* In2GaAs3 (space group P3m1): vdW-DF-cx (remark: doubtful: it includes the strain energy of another functional's geometry) energy of formation -0.18 eV per atom
* CdHg3SSe3 (space group Pm): r²SCAN-L energy of formation -0.30 eV per atom
* AgHg2GaSe4 (space group I-42m): vdW-DF3-opt1 energy of formation -0.27 eV per atom
* Bi4TeSO12 (space group C222): r²SCAN+D3(BJ)-ATM energy of formation -1.32 eV per atom
* Zr2AgAl2 (space group P4/mbm): PET-OMat-S (machine-learned potential) energy of formation -0.39 eV per atom
* MoW2Mn6Pt3 (space group C2/m): SOGGA11 (remark: doubtful: it includes the strain energy of another functional's geometry) energy of formation -0.16 eV per atom
* Ti2Mn2Ru (space group R-3m): DFT (LDA) (remark: doubtful: it includes the strain energy of another functional's geometry) energy of formation 0.09 eV per atom
* BaLa2Hg3 (space group P4/mmm): WC energy of formation -0.57 eV per atom